DFT results

Q: What does PBE give for Mn19Fe4C6 (Imm2)?
A: The magnetization M is 0.54 μB/atom.

Q: What does rSCAN give for WVO4 (Pmn21) (-1.5% biaxial strain in the (010) plane)?
A: The magnetization M is 0.34 μB/atom.

Task: estimate the GFN1-xTB (tight binding) result for Ga3AlO6 (R3) (+1.6% biaxial strain in the (0001) plane).
Answer: strain-induced change in total energy 4.761 meV per atom and ⟨σ_∥⟩ (tension positive) 4.565 GPa

Q: What does LDA give for a nanosheet of V2MoO8?
A: The harmonic mean of the directional hole effective masses is 6.358 m₀.